DFT results

ωB97X-D3(BJ) predicts that gaseous WCp(CO)(NO)⁺ (doublet, cation of: carbonyl(cyclopentadienyl)(nitrosyl)tungsten) has a Hirshfeld fragment spin population ρ_spin of the carbonyl ligand of 0.16 and a Hirshfeld spin population on the nitrosyl ligand of -0.28.
ωB97X-D3(BJ) gives gaseous MoCp(CO)(NO)⁺ (doublet, cation of: carbonyl(cyclopentadienyl)(nitrosyl)molybdenum) a Hirshfeld fragment spin population ρ_spin of the carbonyl ligand of 0.12 and a Hirshfeld spin population on the nitrosyl ligand of -0.34.